## Al4Sb3As (space group P-43m), B_i center, an ordered alloy
DD-RSH-CAM results
B–Al nearest-neighbour bond length for charge +1: 2.00 Å
B–Al nearest-neighbour bond length for charge 0: 2.04 Å
B–As nearest-neighbour bond length for charge -1: 1.98 Å

## decomposition of CoCl2* to CoCl* + Cl* on the Co/Si termination of CoSi(100) in the presence of preadsorbed cobalt (20.5 atoms/nm²), 1.17 nm² cell
r2SCAN+rVV10//rev-vdW-DF2 results
remark: the same calculation in rev-vdW-DF2 missed its lab check on clean surfaces' barriers; the energy of spin polarization is rev-vdW-DF2's; the slab's lower magnetic state isn't used; may be off by tenths of an eV, from the treatment of spin; the top lies below the separated reactants or products
E_TS − E(separately adsorbed products): -0.04 eV

## reaction Ir(C2H4)2(acac)* → Ir(C2H4)2* + acac* on Ir(111) precovered with 23.0 B per nm², 1.61 nm² cell, acac: acetylacetonate
harmonic transition-state theory on optB88-vdW//rev-vdW-DF2 results
remark: the same calculation in rev-vdW-DF2 missed its lab check on clean surfaces' barriers; the layer has a lower arrangement that the search missed; the barrier may be too high, as the path starts above the reactants' lowest state; the search may have missed a lower arrangement of the layer; the saddle is mainly another motion than the bond's breaking; may be too fast, as any rise to the separated fragments isn't counted
200 °C forward rate constant, log10(k/s⁻¹): 6.6
300 °C forward rate constant, log10(k/s⁻¹): 7.9
400 °C forward rate constant, log10(k/s⁻¹): 8.8
log10 of the reaction probability per incident gas molecule at 300 °C: 0.0

## wurtzite aluminum nitride (space group P63mc), O_N-Ti_Al associate, charge 0, spin 1, about Cs symmetry, nucleus: O with 3 Al at 1.86 to 1.89 Å and 1 Ti at 2.16 Å, part of the defect, 2.16 Å from the atom with the most spin
DD-PBE0 on HSE06 geometries results
¹⁷O A_iso: 0.67 MHz
axial component of the ¹⁷O hyperfine tensor, (A∥ − A_iso)/2: 1.71 MHz
¹⁷O NQCC: 1.76 MHz
site spin magnetisation (Voronoi-cell integration): 0.075 electrons

## Si2N2O (space group Cmc21), Cu on Si's site, net spin 4 μB at charge +1 and 3 μB at charge 0
HISS results
remark: such values missed their lab check
vertical emission energy for radiative electron capture at charge state +1: 5.39 eV
vertical photoionization energy for electron emission from charge state 0: 7.33 eV
E_em^vert (h⁺ capture, initial q = 0): 0.10 eV
vertical optical ionization energy, hole to the valence band, initial charge state +1: 2.04 eV

## Co (space group P63/mmc), in tension along [2-1-10], other stresses relaxed
RPBE results
σ_true at 1% tensile strain: 2.27 GPa
σ_true at 2.5% tensile strain: 5.08 GPa
σ_true at 5% tensile strain: 8.24 GPa
σ_true at 6.2% tensile strain: 8.88 GPa
σ_true at 7% tensile strain: 8.93 GPa
σ_true at 7.5% tensile strain: 8.92 GPa

## bixbyite In2O3 (space group Ia-3), Se on O's site, charge +4, Se relaxed off the site, like an interstitial beside a vacancy
GGA-PBEsol results
interatomic distance from Se to its 3rd nearest In among the neighbours of Se and of its original site: 3.51 Å
radial force constant for the 3rd shortest Se–In contact (counting In atoms neighbouring Se or its unrelaxed site): 0.8 eV/Å²
Se–In distance (4th nearest In among the neighbors of Se and of its original site): 3.81 Å
k_stretch(Se–In) for the 4th closest In to Se among those adjacent to it or to its initial site: 0.6 eV/Å²

## a-Ga-Zn-O (cation ratio Ga:Zn = 1:2), Zn atom (bonded to 4 O; 2.29 Å from the defect) at interstitial H (charge -1; as H on metal; nearest metals Zn at 1.6 Å, Zn at 1.7 Å, Zn at 2.3 Å, Zn at 2.5 Å and Ga at 2.9 Å)
HSE06 on r2SCAN geometries results
remark: such values missed their lab check; a learned potential made the glass; usually not the lowest form at this charge
zinc-67 quadrupolar coupling C_Q: 11.1 MHz

## ruthenium (space group P63/mmc), Sb_Ru center
optB86b-vdW on r2SCAN geometries results
remark: not checked against measurements
Sb defect formation energy (reference: elemental bulk Sb): 0.83 eV

## protonolysis reaction MoCl3F(g) + HF(g) → MoCl2F2(g) + HCl(g)
ωB97M-V//ωB97X-D3(BJ) results
remark: this method missed its lab check on transition metals' reaction enthalpies
Δ_rH(298 K): 8.5 kJ/mol
ΔG of reaction at 100 °C and 1 bar: 5.2 kJ/mol
ΔG of reaction at 200 °C and 1 bar: 4.2 kJ/mol
ΔG of reaction at 300 °C and 1 bar: 3.2 kJ/mol
ΔG of reaction at 400 °C and 1 bar: 2.3 kJ/mol

## uncoated GaN(10-10) substrate, ordered monolayer of the thiol C6H5F9S (R-SH → RS* + H*, R = 1H,1H,2H,2H-perfluorohexyl, H* on a surface anion), 2.43 molecules per nm², 2 per cell
rev-vdW-DF2 results
remark: this kind of calculation missed its lab check
film thickness from the topmost atom of the uncoated substrate to the topmost atom of the monolayer, ignoring hydrogen: 7.3 Å

## HZO (space group Pc), Y_Hf-V_O associate, polar orthorhombic phase, Hf and Zr in alternate (001) planes, charge 0, spin 1/2, on the O site with 2 Hf and 1 Zr at a mean 2.11 Å, about C1 symmetry, nucleus: O with 2 Hf at 2.02 to 2.21 Å and 1 Zr at 2.15 Å, 4.05 Å from the atom with the most spin
HSE results
p-projected spin magnetization within the atom's PAW sphere: 0.009 electrons